DFT results

We ran PBEsol ΔSCF on HSE06 geometries on an O atom (bonded to 1 H at 1.00 Å, 1 Al at 1.74 Å and 1 In at 2.13 Å; bonded to the added H; 2.1 Å into the amorphous InGa3Zn2O8 from the interface) at N on O's site with added H (charge +6; 1.6 Å into the amorphous InGa3Zn2O8 from the interface) in a stack of amorphous Al2O3 on amorphous InGa3Zn2O8 (remark: atoms' shifts narrowly missed their lab check; one small model of the interface; includes a wider rearrangement of the stack; an unsure alignment) and found that its O 1s binding energy shift with respect to the same atom without the defect is 2.27 eV, its O 1s ΔBE, initial-state part (with defect minus without, same atom) is 1.65 eV and its final-state contribution to the O 1s core-level shift relative to the same atom without the defect is 0.62 eV. We ran PBEsol ΔSCF on HSE06 geometries on an O atom (bonded to 2 Zn at 1.87 to 1.92 Å and 1 In at 2.03 Å; 2.5 Å from the defect's centre; 0.4 Å into the amorphous InGaZnO4 from the interface) at an O vacancy (charge +2; 2.4 Å into the amorphous InGaZnO4 from the interface) in a stack of amorphous HfO2/amorphous InGaZnO4 heterostructure (remark: atoms' shifts narrowly missed their lab check; one small model of the interface; includes a wider rearrangement of the stack; atoms move off their sites) and found that its O 1s core-electron binding energy shift (ΔCEBE), zeroed at the interior average of the amorphous InGaZnO4 film without the defect is -0.07 eV, its O 1s binding energy shift due to initial-state effects, relative to the line averaged over the interior of the amorphous InGaZnO4 before the defect is introduced is -0.05 eV and its final-state contribution to the O 1s core-level shift relative to the mean line inside defect-free amorphous InGaZnO4 is -0.02 eV. We ran r2SCAN ΔSCF on r2SCAN+rVV10 geometries on an O atom (in OH; bonded to H, and to Pt of the surface) of reacted acetic acid (split into C2H3O (on O and Pt) and OH (on Pt)) on Pt(111), with a quarter layer of O in fcc hollows (2×2) (coverage 0.94 per nm²) (remark: not checked against measurements; other products may be lower) and found that its O 1s BE shift (adsorbate-free surface WF added, ref. O bound to H and C in AcOH gas) is -4.92 eV, its initial-state part of the O 1s shift (relative to O bonded to H and C in gaseous AcOH, after adding the adsorbate-free surface's work function) is -0.57 eV and its final-state (screening) part of the O 1s shift (relative to O bonded to H and C in gaseous AcOH, after adding the adsorbate-free surface's work function) is -4.35 eV. When an O atom (bonded to C; accepting an H bond from O) of intact adsorbed hexafluoroacetylacetone (enol) on clean (111)-oriented Cu2O surface (θ = 0.81 nm⁻²) is calculated with HSE06 ΔSCF on r2SCAN+rVV10 geometries (remark: not checked against measurements; another termination may be more stable; the surface is metastable, as it has a lower form; includes a rearrangement of the slab; at best metastable, as a reacted form is lower; less sure, as electrons probably drifted into a level that the hole pulls down), the shift in O 1s binding energy from O bonded to C in gaseous Hhfac is -2.66 eV. When an O atom (bonded to 4 Zr at 2.15 to 2.33 Å; 2.3 Å from the defect's centre; 5.9 Å into the amorphous ZrO2 from the interface) at an O vacancy (charge 0; 5.7 Å into the amorphous ZrO2 from the interface) in a stack of amorphous ZrO2 on amorphous Al2O3 is calculated with PBEsol ΔSCF on HSE06 geometries (remark: atoms' shifts narrowly missed their lab check; one small model of the interface; includes a wider rearrangement of the stack), the O 1s core-electron binding energy shift (ΔCEBE), zeroed at the interior average of the amorphous ZrO2 film without the defect is 0.48 eV, the O 1s binding energy shift due to initial-state effects, relative to the line averaged over the interior of the amorphous ZrO2 before the defect is introduced is 0.53 eV and the final-state contribution to the O 1s core-level shift relative to the mean line inside defect-free amorphous ZrO2 is -0.05 eV. When an O atom (bonded to C and Si, and to Hf of the surface) of intact adsorbed Si(OEt)4 on bare monoclinic HfO2(001) (coverage 0.95 per nm²) is calculated with PBEsol ΔSCF on r2SCAN+rVV10 geometries (remark: not checked against measurements; the surface is metastable, as it has a lower form; partly dissociated, with a bond stretched by over 18%; at best metastable, as a reacted form is lower), the O 1s CLS (ref. O bonded to C and Si in Si(OEt)4 gas) is 0.39 eV. We ran HSE06 ΔSCF on an O atom (bonded to 2 Si at 1.61 to 1.62 Å with an angle of 155°; 4.1 Å from the defect's centre; 0.3 Å into the amorphous SiO2 from the interface) at a Si vacancy with added 3 H (charge 0; spin moment 1 μB; 3.3 Å into the Si from the interface) in a stack of model 3 of the SiO2/Si(001) interface (remark: atoms' shifts narrowly missed their lab check; one small model of the interface; the mean of any spin-split line) and found that its O 1s core-electron binding energy shift (ΔCEBE), zeroed at the interior average of the amorphous SiO2 film without the defect is -0.97 eV. When an O atom (bonded to 1 Si at 1.60 Å and 1 Al at 1.74 Å with an angle of 134°; 2.5 Å from the defect's centre; 1.2 Å into the amorphous SiO2 from the interface) at an O vacancy with added H (charge +1; 1.1 Å into the amorphous Al2O3 from the interface) in a stack of amorphous Al2O3 on amorphous SiO2 is calculated with PBEsol ΔSCF on HSE06 geometries (remark: atoms' shifts narrowly missed their lab check; one small model of the interface; includes this model's interface dipole), the O 1s core-electron binding energy shift (ΔCEBE), zeroed at the interior average of the amorphous Al2O3 film without the defect is -0.05 eV, the O 1s binding energy shift due to initial-state effects, relative to the line averaged over the interior of the amorphous Al2O3 before the defect is introduced is -0.22 eV and the final-state contribution to the O 1s core-level shift relative to the mean line inside defect-free amorphous Al2O3 is 0.17 eV.